{"formula": "initially adsorbate-free Mo(100) slab with F added at an areal density of 10.1 nm⁻²", "case": "recoil ejection of F from the surface, kick along the outward normal to the F atom, which has 2 F-Mo bonds to the surface and is outermost, 0.79 nm² cell at 0 K, one trajectory after a recoil of 5.968 eV", "xc": "r2SCAN molecular dynamics", "local magnetic moment in the atomic spheres of the F at 7.12 fs [μ_B]": 0.00, "local magnetic moment in the atomic spheres of the F at 15.32 fs [μ_B]": 0.00, "local magnetic moment in the atomic spheres of the F at 23.57 fs [μ_B]": 0.00, "local magnetic moment in the atomic spheres of the F at 35.72 fs [μ_B]": 0.32, "local magnetic moment in the atomic spheres of the F at 50.2 fs [μ_B]": 0.45, "local magnetic moment in the atomic spheres of the F at 63.61 fs [μ_B]": 0.52}
{"formula": "elementary step Al(N(CH3)2)(C2H5)2* → Al(C2H5)2* + N(CH3)2* on Al-terminated D0_23 ZrAl3(110)", "xc": "harmonic transition-state theory on optB88-vdW//rev-vdW-DF2", "remark": "the same calculation in rev-vdW-DF2 missed its lab check on barriers; a stray imaginary mode, so a lower structure may lie near; a reactant or product has no intact minimum; further bonds break past the saddle", "base-10 logarithm of the forward reaction rate constant in s⁻¹ at 200 °C": 7.6, "base-10 logarithm of the forward reaction rate constant in s⁻¹ at 300 °C": 8.7, "base-10 logarithm of the forward reaction rate constant in s⁻¹ at 400 °C": 9.5, "common logarithm of the reaction probability per molecule striking the surface from the gas at 300 °C": 0.0}
{"formula": "hydroxylated tetragonal SrTiO3(001) (SrO termination, reconstructed) with Sr-Sr bridging OH and lattice OH, after adsorbing 6.6 HF per nm²", "case": "removal of one surface atom as TiF4(g), 1.21 nm² cell", "xc": "RPBE//r2SCAN+rVV10", "remark": "not checked against measurements; a rebuilt layer, which a real surface needn't reach; an upper bound", "energy required for removal at the least strongly held site found, any ligands being taken from the surface [eV]": 3.80}
{"formula": "amorphous In-Ga oxide (In:Ga = 2:1)", "case": "In atom (bonded to 4 O and 1 H; to 5 O without the defect; 1.82 Å from the defect) at an O vacancy with one H 4.3 Å away (charge -1; as H on metal; the missing O was bonded to 2 In and 1 Ga; the metals nearest to the vacant site are In at 1.8 Å, In at 2.0 Å, In at 2.2 Å, In at 2.3 Å and In at 3.8 Å)", "xc": "DFT (r2SCAN)", "remark": "not checked against measurements; a learned potential made the glass; it may ionize in a larger cell; metals trap two of the electrons, and in HSE06 such forms are almost never as stable as charge +1; without the cell's charged background, about 0.2 eV higher per unit of positive charge; with the core hole its sign may differ", "initial-state indium 1s core-electron binding energy minus its mean value in the film without defects [eV]": 0.24, "In 1s binding energy shift without final-state effects, relative to the same atom in the absence of the defect [eV]": 0.11}
{"formula": "amorphous multicomponent oxide with In, Ga and Zn cations in a mole ratio of 2:1:3", "case": "In atom (bonded to 6 O; 3.56 Å from the defect) at interstitial H (charge +1; as a hydroxyl; nearest metals Zn at 2.4 Å, In at 2.5 Å, Zn at 2.7 Å, In at 2.7 Å and Ga at 3.0 Å)", "xc": "LAK on r2SCAN geometries", "remark": "such values missed their lab check, which had only other elements; a learned potential made the glass; includes a lasting rearrangement of the glass", "¹¹⁵In quadrupole coupling C_Q (eQV_zz/h) [MHz]": 285}
{"formula": "luzonite-type Ga3AlAs4", "case": "cadmium-for-gallium substitution, an ordered alloy", "xc": "DD-RSH-CAM + a hydrogenic model with r2SCAN's band mass", "remark": "this method missed its lab check", "(0/-) charge transition level above the VBM [eV]": 0.04, "(0/-) charge transition level below the CBM [eV]": 1.85}
{"formula": "uncoated rutile-phase SnO2(110)", "case": "ordered monolayer of the carboxylic acid C3H6O2 (R-COOH → RCOO* + H*, R = ethyl, H* on a surface anion), 2.33 molecules per nm², 1 per cell", "xc": "BEEF-vdW on rev-vdW-DF2 geometries", "remark": "not checked against measurements; sensitive to the slab's thickness", "average reaction energy per adsorbate (uncoated surface and gas as reference, negative = favourable) [eV]": -2.29}
{"formula": "low-cristobalite SiO2(101) with 4.9 NH2 per square nanometre", "case": "etch step (*O)SiF3 + HF(g) + NH3(g) → *OH + NH3(g) + SiF4(g) (HF breaking the last Si-O back bond, with NH3 as the proton's relay; once the site has reacted with 2 HF), 1.63 nm² cell", "xc": "r2SCAN+rVV10", "remark": "the surface is metastable, as it has a lower form", "d(O–H) of the new bond in the product [Å]": 0.96}
{"formula": "amorphous Ga-Zn-O with Ga:Zn = 2:1", "case": "O atom (neighbours Ga at 1.82 Å (which has 4 O), Ga at 1.92 Å (5 O), Ga at 1.94 Å (4 O); 2.7 Å from the defect) at an O vacancy (charge 0; the missing O was bonded to 2 Ga and 1 Zn; nearest metals Zn at 1.5 Å, Ga at 1.6 Å, Ga at 1.8 Å, Ga at 3.1 Å and Ga at 3.3 Å), 1 eV broadening, energy scale calibrated to ZnO's measured peak", "xc": "r2SCAN with half a core hole", "remark": "such values missed their lab check; a learned potential made the glass", "O K-edge absorption onset at a cross section of 0.25 Mb [eV]": 532.72, "E_centroid (O K-edge XAS, 528–548 eV) [eV]": 539.27, "photon energy of the 1st of 2 absorption maxima at the oxygen K edge [eV]": 535.6, "O K-edge NEXAFS peak energy (2nd peak out of 2) [eV]": 540.1}
{"formula": "tetragonal (P42/nmc) ZrO2 with La on 6.25% of the cation sites and compensating vacancies on 1.56% of the O sites", "case": "clamped to the polar phase's (111) plane at 0% biaxial strain, in its own lowest orientation, one quasi-random Zr30La2O63 cell", "xc": "HSE06 on r2SCAN+rVV10 geometries", "remark": "not checked against measurements", "shift of the highest occupied level from its position in the polar Pca2_1 film, using anion alignment [eV]": -0.03, "anion-aligned conduction band edge, with the polar Pca21 film's conduction band edge as zero [eV]": 0.57}
{"formula": "a Si dangling bond (backed by two Si and one Ge) near the interface of SiO2 on Si0.75Ge0.25(110) strained to Si", "case": "0.8 Å into the Si0.75Ge0.25 from interface 2, total charge 0, reaction: Si-H → bare Si + H in a nearby bond", "xc": "HISS + transition-state theory with a kT/h prefactor", "remark": "one path at one site in one model; more than one step, with one saddle converged; the same calculation in HSE06 missed its lab check", "log10 of the zero-point-energy-corrected forward reaction frequency in Hz (s⁻¹) at 125 °C": -24.3, "log10 of the zero-point-energy-corrected forward reaction frequency in Hz (s⁻¹) at 400 °C": -8.9}
{"formula": "TiO2 in the anatase structure with O-site substitution of 1 S per 16 f.u.", "case": "stress-free, space group P1, the ideal anatase cell's axes a ≤ b", "xc": "DFT-PBEsol", "remark": "the same calculation in PBEsol on the r2SCAN+rVV10 structure missed its lab check; functionals give different space groups", "optical relative permittivity parallel to a": 6.88, "high-frequency dielectric constant along b": 7.25, "electronic (ion-clamped) permittivity along c": 6.51}
{"formula": "interstitial H in the GeO2/Ge(110) interface region", "case": "4.8 Å into the amorphous GeO2 from interface 2, bonded to 1 O at charge +1, bonded to 1 O at charge -1, Fermi level at the VBM of Ge, against H2 molecules", "xc": "hybrid DFT (HSE06)", "remark": "one site in one model; the H stays a proton, with its electrons on the stack's own atoms; not checked against measurements", "E_f (q = 0) [eV]": 1.22}
{"formula": "cubic Ir", "sg": "Fm-3m", "case": "rhenium replacing iridium at the pure edge (1/2)⟨110⟩ dislocation, Burgers vector 1/2⟨110⟩, line along ⟨112⟩, glide plane (111), one defect per 9.4 Å of line", "xc": "r2SCAN on PBEsol geometries", "remark": "this method missed its lab check in other metals", "segregation energy to the dislocation, sign chosen so that positive means attraction [eV]": 0.24}
{"formula": "dissociation of adsorbed AlH(CH3)2 into adsorbed AlH(CH3) and CH3 on the Al/Sc-terminated Al3Sc(111) surface already bearing 8.6 CH3 per nm²", "case": "1.16 nm² cell", "xc": "rev-vdW-DF2", "Al-C bond length in the transition state (breaking bond) [Å]": 2.80, "ν_imag of the transition state (magnitude, slab frozen) [cm⁻¹]": 52, "ΔZPE‡ (forward) [eV]": 0.07}
{"formula": "amorphous multicomponent oxide with In, Ga and Zn cations in a mole ratio of 1:4:1", "case": "O atom (bonded to 3 Ga; 2.82 Å from the defect) at an O vacancy (charge +2; the missing O was bonded to 1 In and 3 Ga; nearest metals Ga at 2.1 Å, Ga at 2.2 Å, Ga at 2.3 Å, In at 2.5 Å and Ga at 3.1 Å)", "xc": "DFT (r2SCAN)", "remark": "such values missed their lab check; a learned potential made the glass; includes a lasting rearrangement of the glass", "C_Q (e²qQ/h) of ¹⁷O [MHz]": 5.89, "asymmetry parameter of the nuclear quadrupole interaction": 0.71}
{"formula": "amorphous Ga-Zn-O with Ga:Zn = 1:2", "case": "Zn atom (bonded to 4 O; 3.36 Å from the defect) at an O vacancy (charge 0; the missing O was bonded to 2 Ga and 1 Zn; nearest metals Zn at 1.5 Å, Ga at 1.9 Å, Ga at 2.4 Å, Zn at 3.2 Å and Zn at 3.4 Å)", "xc": "DFT (r2SCAN)", "remark": "not checked against measurements; a learned potential made the glass; with the core hole its sign may differ", "initial-state zinc 1s core-electron binding energy minus its mean value in the film without defects [eV]": -0.07, "Zn 1s binding energy shift without final-state effects, relative to the same atom in the absence of the defect [eV]": 0.06}
{"formula": "m-HfO2", "case": "scandium-for-hafnium substitution next to an oxygen vacancy, charge 0, spin 1/2, on the O site with 3 Hf at a mean 2.08 Å, about C1 symmetry, nucleus: O with 3 Hf at 2.10 to 2.26 Å and 1 Sc at 2.23 Å, 4.43 Å from the atom with the most spin", "xc": "hybrid DFT (HSE06)", "¹⁷O isotropic hyperfine coupling constant [MHz]": -11.4, "electron–nuclear dipolar coupling constant T for ¹⁷O (A∥ = A_iso + 2T) [MHz]": -3.80, "¹⁷O quadrupolar coupling constant C_Q [MHz]": 1.09, "nuclear quadrupole coupling asymmetry η": 0.45, "net unpaired spin inside the atomic Voronoi polyhedron [electrons]": 0.055, "spin-up minus spin-down s occupation in the atom's PAW sphere [electrons]": 0.001}
{"formula": "the gas-phase protolysis SiHCl3 + HBr → SiBrCl3 + H2", "xc": "r2SCAN-D4//ωB97X-D3(BJ)", "H(products) − H(reactants) at 298 K [kJ mol⁻¹]": -72.9}
{"formula": "(0001)-oriented AlN with OH (θ = 0.75) and H2O (θ = 0.25) preadsorbed on separate top Al atoms, plus HCl adsorbed at an areal density of 6.0 × 10¹⁴ cm⁻²", "case": "1.00 nm² cell", "xc": "r2SCAN+rVV10", "remark": "a rebuilt layer, which a real surface needn't reach; the polar slab has an unscreened field; the starting surface has a lower form", "⟨q_Bader⟩, added H, CN_N = 1 [e]": 0.38, "mean H-N bond length for added hydrogen bonded to 1 N [Å]": 1.020}
{"formula": "WCl5 adsorbed on the bare (111) facet of Ni", "case": "coverage 1.20 per nm², intact", "xc": "rev-vdW-DF2", "shortest bond from adsorbate W to surface Ni [Å]": 2.35}
{"formula": "Nb diffusion in the Ru bulk", "xc": "RPBE", "remark": "the same calculation in r2SCAN missed its lab check", "relative energy of substitutional Nb, referenced to the most stable Nb state there [eV]": 0.00, "ΔE(Nb_Ru–V_Ru) vs. the lowest-energy Nb configuration there [eV]": 2.54}
{"formula": "orthorhombic NiSi", "sg": "Pnma", "case": "randomly distributed In_Si substitutional defects, 12.0 per 100 lattice sites, or 24% of the Si sites, atoms at rest, averaged over directions", "xc": "PBEsol + Kubo-Greenwood", "remark": "a cell changed shape, which a film might not allow", "electrical resistivity in the T → 0 limit [μΩ cm]": 53.7, "ratio of residual resistivity ρ_0 to defect content [μΩ cm per % of sites]": 4.5}
{"formula": "monoclinic (P21/c) Hf0.5Zr0.5O2 with Sc on 6.25% of the cation sites and W on 3.12% of the cation sites", "case": "stress-free, one quasi-random Zr15Hf14Sc2WO64 cell", "xc": "HSE06 on r2SCAN+rVV10 geometries", "remark": "not checked against measurements", "total energy relative to the ferroelectric orthorhombic phase (Pca21) [meV per formula unit]": -63.3}
{"formula": "clean Co(0001) surface", "case": "surface Co atom (bonded to 9 Co, and to Cl of the adsorbate; 0.2 Å above the adsorbate-free surface's top heavy atom; one of 3 alike) beside intact adsorbed AlCl3, coverage 1.19 per nm²", "xc": "RPBE ΔSCF on r2SCAN+rVV10 geometries", "remark": "its lab check passed, but had no case like this; at best metastable, as a reacted form is lower; about the mean of a spin-split line", "cobalt 2p3/2 core-electron binding energy shift (ΔCEBE) from the same level in the substrate [eV]": -0.20}
{"formula": "amorphous InGaZnO4 with 7.7 oxygen atoms per nm² of its clean surface exchanged for chlorine at 2 Cl per O", "case": "1.16 nm² cell", "xc": "r2SCAN+rVV10", "remark": "a rebuilt layer, which a real surface needn't reach; one patch of a glass that a learned potential made", "⟨q_Bader⟩ before modification, lifted surface In bonded to 5 added Cl [e]": 1.84, "Bader charge after modification (mean), lifted surface In bonded to 5 added Cl [e]": 1.70}
{"formula": "H-covered GaN(0001)-(2×2) surface with N adatoms", "case": "reaction SiH2Cl2(g) + H* → SiH2Cl* + HCl(g) (exchange with a surface group; the molecule's Cl atom bonds to the surface group's H atom, and the rest of the molecule stays on the surface) at a surface N adatom, 1.05 nm² cell", "xc": "HSE06-D3(BJ)//r2SCAN+rVV10", "remark": "not checked against measurements", "adsorption energy of the reactant before it reacts (negative values mean binding) [eV]": -0.51, "reaction energy ΔE, separated reactants → separated products [eV]": -0.29, "ΔE_rxn from the separated reactants to the adsorbed products, prior to desorption [eV]": -0.75, "E_des of the gaseous product [eV]": 0.46}
{"formula": "slab of hexagonal wurtzite Al0.67Sc0.33N(0001) in contact on both sides with the (0001) surface of short-circuited ruthenium electrodes", "case": "8 cation planes thick, ordered alloy with zigzag chains of the rarer cation, hcp Ru strained to fit the film, abrupt single-domain model, with 2/3 N added for each outermost cation at its top interface, polarized away from the top interface", "xc": "LDA on r2SCAN+rVV10 geometries", "remark": "not checked against measurements", "E_⊥ in the film (normal to the film plane, negative if opposing P) [MV/cm]": -4.2}
{"formula": "substrate-free film of 7 cation planes cut parallel to (100) from a halite-type MgO crystal (Fm-3m)", "case": "3×3 cell, bare, doped with 1 Ba for Mg per 79 Å² cell, dopants in the middle layers", "xc": "r2SCAN on r2SCAN+rVV10 geometries", "remark": "not checked against measurements", "solution energy (taking up rock-salt BaO and giving off rock-salt MgO) [eV per Ba]": 5.718, "magnitude of the doping-induced change in the vacuum-level step [eV]": 0.00}
{"formula": "the reaction NH3* → NH2* + H* on Rh(211) precovered with 1.7 (EtCp) per nm²", "case": "1.78 nm² cell", "xc": "r2SCAN+rVV10//rev-vdW-DF2", "remark": "the same calculation in rev-vdW-DF2 missed its lab check on clean surfaces' barriers; any barrier to entering the layer is left out; the slab's lower magnetic state isn't used", "energy of the activated complex relative to the reactant in the gas phase [eV]": -0.17}
{"formula": "unsaturated bond on a Si atom bonded to three other Si atoms, close to the interface of SiO2 on Si(001)", "case": "0.7 Å into the Si from interface 2, total charge +1, reaction: Si-H → bare Si + H on a nearby anion", "xc": "hybrid DFT (HSE06)", "remark": "one path at one site in one model; this method missed its lab check", "E_a,rev [eV]": 0.41}
{"formula": "hydroxylated α-Al2O3(0001) slab carrying 15.3 bridging OH groups per square nanometer of surface", "case": "N atom (in a molecule with no bond to the surface; bonded to 2 H and C; accepting an H bond from O, donating an H bond to O) of intact adsorbed BuNH2, coverage 0.73 per nm²", "xc": "r2SCAN ΔSCF on r2SCAN+rVV10 geometries", "remark": "not checked against measurements", "core-level N 1s binding-energy shift (relative to N bonded to 2 H and C in gaseous BuNH2) [eV]": -0.89, "initial-state part of the N 1s shift (relative to N bonded to 2 H and C in gaseous BuNH2) [eV]": 0.23, "final-state (screening) part of the N 1s shift (relative to N bonded to 2 H and C in gaseous BuNH2) [eV]": -1.12}